We ran PBEsol on Cs2 Mg1 Se4 Sn1 (space group I-42m, No. 121) (with the lattice vectors of Cs2MgSnTe4) and found that its mean NN distance is 2.877 Å and its average Se-site bond length (2 nearest neighbors) is 2.648 Å. We ran PBEsol+DMFT on S4 V5 (space group I4/m, No. 87) (uniaxially strained by -0.5% along [001]) and found that its calculated band gap E_g is 0.00 eV. When Ir7 Si6 Y4 (space group Im-3m, No. 229) is calculated with PET-OMAD-S (machine-learned potential), the minimum optical phonon frequency ω_min at the Γ point (imaginary modes negative) is 78.07 cm-1. When Hf1 In1 Pd2 (space group P4/mmm, No. 123) (+0.8% equibiaxial strain in (001)) is calculated with MACE-MPA-0 (machine-learned potential), the ΔE vs. the undeformed cell is 1.199 meV atom⁻¹ and the average of the two in-plane principal stresses (tension taken as positive) is 1.297 GPa. When B1 Ga2 In1 P4 (space group R3m, No. 160) is calculated with GFN1-xTB (tight binding), the B_0 is 84 GPa. When Hg1 Mg1 Se2 (space group P-6m2, No. 187) is calculated with PBEsol, the B_0 is 53 GPa. We ran SG4 on Ga3 Hf4 Nb1 (space group I4/mmm, No. 139) and found that its ΔH_f is -0.40 eV/atom. When Ge1 Hf3 N2 (space group P63/mmc, No. 194) is calculated with sX-LDA, the calculated band gap E_g is 0.00 eV.